Simulation summary

Crystal & Symmetry & Method & Remark & Enthalpy of formation [eV/atom] \\
\hline
Ru7Rh2Pt & #187 & r2SCAN+rVV10 & doubtful: it includes the strain energy of another functional's geometry & 0.0 \\